Simulation summary

| compound | space group | case | functional | result |
|---|---|---|---|---|
| CaCoRh2O5 | Cmcm | - | r2SCAN+U | mass density 6.59 g/cc; E_hull (compound itself excluded from the hull) 64 meV/atom |
| monoclinic Co₂Ni₅Si₁₄ | C2/m, #12 | - | r²SCAN | modulus of elasticity in shear 88 GPa; Young's modulus of elasticity 227 GPa |
| tetragonal CrMnO₆V | P-42₁m, #113 | double counting: following, bands: r2scan, kelvin: 600, wavelength: 633 | r2SCAN+DMFT at 600 K with no U on the anions, paramagnetic, at long wavelengths | n(ω→0) from DMFT 3.03 |
| trigonal CoCuTe₂ | P-3m1, #164 | - | r²SCAN | mass density 8.10 g/cc; cohesive energy Ec 3.31 eV atom⁻¹; N(EF) 0.357 per eV per atom |